{"compound": "amorphous form of InGaZnO4", "system": "Zn atom (bonded to 5 O at 1.92 to 2.34 Å), melt-quench model no. 1, without defects", "method": "HSE06 on r2SCAN geometries", "remark": "such values missed their lab check; a learned potential made the glass", "nuclear quadrupole coupling constant C_Q of ⁶⁷Zn [MHz]": 18.8}